HSE06 run on ZrVGa (P4/nmm) (remark: without LO-TO splitting) finished: maximum zone-center phonon frequency (no LO-TO splitting) = 272 1/cm
PBEsol run on Nb5TaN6 (R32) (remark: without LO-TO splitting) finished: maximum zone-center phonon frequency (no LO-TO splitting) = 615 1/cm
PBEsol run on La2O2Se (I4/mmm), -0.5% isotropic strain within the (001) plane (remark: without LO-TO splitting) finished: maximum zone-center phonon frequency (no LO-TO splitting) = 457 1/cm
PET-OMAD-S (machine-learned potential) run on Mo2Si (I4/mcm), shear strain of +1.8% between the [100] and [001] directions (remark: without LO-TO splitting) finished: maximum zone-center phonon frequency (no LO-TO splitting) = 478 1/cm
PET-OMat-S (machine-learned potential) run on Cu4Sr3BaSb4 (C2/m) (remark: without LO-TO splitting) finished: maximum zone-center phonon frequency (no LO-TO splitting) = 176 1/cm
r2SCAN run on MgTe (P42/mnm), P = 4 GPa (remark: without LO-TO splitting) finished: maximum zone-center phonon frequency (no LO-TO splitting) = 184 1/cm
HSE06 run on CuHf (P4/nmm), same cell size and shape as HfPd (remark: without LO-TO splitting) finished: maximum zone-center phonon frequency (no LO-TO splitting) = 156 1/cm
r²SCAN+rVV10 run on β-PbO (Pbcm), -1% isotropic strain within the (100) plane (remark: without LO-TO splitting) finished: maximum zone-center phonon frequency (no LO-TO splitting) = 442 1/cm
r2SCAN run on Pt4S7Te (R3m), same cell size and shape as Mo4S7Te (remark: without LO-TO splitting) finished: maximum zone-center phonon frequency (no LO-TO splitting) = 367 1/cm
PET-MAD-S 1.6 (machine-learned potential) run on GaAlSSe2 (Cc) (remark: without LO-TO splitting) finished: maximum zone-center phonon frequency (no LO-TO splitting) = 477 1/cm
PBEsol run on In2Rh4NbTa3 (Amm2), +1.6% equibiaxial strain in (010), other strain components zero (remark: without LO-TO splitting) finished: maximum zone-center phonon frequency (no LO-TO splitting) = 230 1/cm
PET-OMat-S (machine-learned potential) run on Al2In3N4As (R3m), -2% isotropic strain within the (10-10) plane (remark: without LO-TO splitting) finished: maximum zone-center phonon frequency (no LO-TO splitting) = 744 1/cm
rev-vdW-DF2 run on Cu3Ta (Pm-3m), same cell size and shape as TaCo3 (remark: without LO-TO splitting) finished: maximum zone-center phonon frequency (no LO-TO splitting) = 253 1/cm
r2SCAN run on Al5AsSb4 (R3m) (remark: without LO-TO splitting) finished: maximum zone-center phonon frequency (no LO-TO splitting) = 359 1/cm
PET-OMAD-S (machine-learned potential) run on MgK2SiS4 (I-42m) (remark: without LO-TO splitting) finished: maximum zone-center phonon frequency (no LO-TO splitting) = 501 1/cm
SevenNet-0 (machine-learned potential) run on CaSr3F8 (I4/mmm) (remark: without LO-TO splitting) finished: maximum zone-center phonon frequency (no LO-TO splitting) = 343 1/cm
MACE-MPA-0 (machine-learned potential) run on AuNi2Y3 (P4/mmm) (remark: without LO-TO splitting) finished: maximum zone-center phonon frequency (no LO-TO splitting) = 147 1/cm
PBEsol run on TaZr5Si4 (P4/m) (remark: without LO-TO splitting) finished: maximum zone-center phonon frequency (no LO-TO splitting) = 426 1/cm
PBEsol run on SrHg2Al2 (I4/mmm) (remark: without LO-TO splitting) finished: maximum zone-center phonon frequency (no LO-TO splitting) = 234 1/cm
r2SCAN run on Sc3N2S (Immm) (remark: without LO-TO splitting) finished: maximum zone-center phonon frequency (no LO-TO splitting) = 497 1/cm
PBEsol run on InRbS2 (I4/mcm) (remark: without LO-TO splitting) finished: maximum zone-center phonon frequency (no LO-TO splitting) = 330 1/cm
HSE06 run on MgBaAsBr (P4/nmm) (remark: without LO-TO splitting) finished: maximum zone-center phonon frequency (no LO-TO splitting) = 270 1/cm
PET-OMAD-S (machine-learned potential) run on ScSbO4 (Cmmm), same cell size and shape as ScBiO4 (remark: without LO-TO splitting) finished: maximum zone-center phonon frequency (no LO-TO splitting) = 650 1/cm
PBEsol run on Pd2Re (Cmcm), same cell size and shape as ReNi2 (remark: without LO-TO splitting) finished: maximum zone-center phonon frequency (no LO-TO splitting) = 368 1/cm